Computed values

Calculations on O interstitial (O_i) near the interface, m-HfO2(001) on a-SiO2 (6.3 Å into the monoclinic HfO2 from interface 1, bonded to 3 Hf + 1 O at charge +2, bonded to 3 Hf at charge -2) with HSE06 (remark: one site in one model; the defect moves or rebonds away from this site; its depth differs with its charge; this method missed its lab check) yield a height of the 0/-2 charge-state transition level above the valence band maximum of monoclinic HfO2 of 2.28 eV, an EC(m-HfO2) − E(0/-2) of 3.40 eV, a 0/-2 trap level above the valence band edge of amorphous SiO2 of 2.84 eV and an EC − Et (0/-2, a-SiO2) of 4.63 eV.